DFT results

At the PBEsol+D3(BJ) level, Ca3Mg6SbP2As3 (P31m) (remark: doubtful: it includes the strain energy of another functional's geometry) shows a mixing enthalpy with respect to P3m1 CaMg2PAs and P3m1 CaMg2SbAs of 4.705 meV per atom.

At the LDA level, Ca3Mg6Sb2PAs3 (P31m) (remark: doubtful: it includes the strain energy of another functional's geometry) shows a mixing enthalpy with respect to P3m1 CaMg2PAs and P3m1 CaMg2SbAs of 3.636 meV per atom.